HSE predicts that Ba2Mg3In (R-3m) has an elastic constant C33 of 46.43 GPa, an elastic constant C44 of 16.10 GPa, a ν (Hill average) of 0.241, a longitudinal wave speed c_L in a polycrystal of 3.450 km/s, a transverse elastic wave velocity in the polycrystal of 2.015 km/s and a Debye temperature Θ_D from the average sound velocity of 207.5 K.
r²SCAN predicts that Ga3Al2As3P2 (Cm) (remark: without LO-TO splitting) has a maximum zone-center phonon frequency (no LO-TO splitting) of 432 1/cm.
AM05 predicts that RbOsF6 (R-3) (fixed KOsF6 cell) has a largest single-site spin moment (m_max) of 2.163 Bohr magnetons.
HSE gives BiTeF (P63mc) (+2% (0001) biaxial strain) a theoretical energy gap of 1.71 eV.